Calculated properties

Calculations on the gas-phase dissociation NiF(acac) → NiF + acac (acac: acetylacetonato) with B2GP-PLYP-D3(BJ)//ωB97X-D3(BJ) (remark: not checked against measurements) yield a bond cleavage energy at 0 K of 4.02 eV.
With r2SCAN-D4//ωB97X-D3(BJ), we obtain for the gas-phase dissociation GeF3 → GeF2 + F (remark: not checked against measurements) a bond cleavage energy at 0 K of 3.05 eV.
Calculations on the gas-phase dissociation TeO2(OH) → TeO2 + OH with PBE0-D3(BJ)//ωB97X-D3(BJ) (remark: not checked against measurements) yield a bond cleavage energy at 0 K of 1.67 eV.
With r2SCAN-D4//ωB97X-D3(BJ), we obtain for the gas-phase dissociation CF3OCF=CF2 → CF3OCFCF + F (parent molecule: perfluoro(methyl vinyl ether)) (remark: not checked against measurements) a bond cleavage energy at 0 K of 5.34 eV.
Calculations on the gas-phase dissociation GeMe3(OAc) → GeMe2(OAc) + CH3 with r2SCAN-D4//ωB97X-D3(BJ) (remark: not checked against measurements) yield a bond cleavage energy at 0 K of 3.20 eV.
With ωB97M-V//ωB97X-D3(BJ), we obtain for SnCl(NH₂)₂ → Sn(NH₂)₂ + Cl (gas phase) (remark: not checked against measurements) a bond cleavage energy at 0 K of 2.06 eV.
With B2GP-PLYP-D3(BJ)//ωB97X-D3(BJ), we obtain for the gas-phase dissociation La(OH) → La + OH (remark: not checked against measurements; spin-contaminated; an atom's spin-orbit lowering may be too small) a bond cleavage energy at 0 K of 5.40 eV.
With PBE0-D3(BJ)//ωB97X-D3(BJ), we obtain for the gas-phase dissociation Ni(MeCp)2 → Ni(MeCp) + MeCp (remark: not checked against measurements) a bond cleavage energy at 0 K of 3.50 eV.